Simulation summary

| compound | symmetry | system | theory | remark | result |
|---|---|---|---|---|---|
| CO2 (carbon dioxide) | P42/mnm | P42/mnm starting geometry | MACE-MPA-0+D3(BJ) (machine-learned potential) | doubtful: it relaxed to a cell whose proportions differ from the given one's by over 8% | ΔHf -1.51 eV/atom |
| Pb4AsSbBr2 | P2/m | - | DFT (r2SCAN) | - | computed band gap 0.00 eV |